Computed values

Task: estimate the r²SCAN result for FeCoGa4 intermetallic (I4/mmm, tetragonal).
Answer: max. atomic moment 1.95 μB, saturation magnetic polarisation J_s 0.07 T and abs(P(E_F)) 56 %

Task: estimate the r²SCAN result for Cd3Zn12VSe16 (R3m) (remark: the magnetic order is undecided).
Answer: max. atomic moment 2.38 μB, saturation magnetic polarisation J_s 0.05 T and energy by which FM order is favored over the best competing order -1 meV per magnetic atom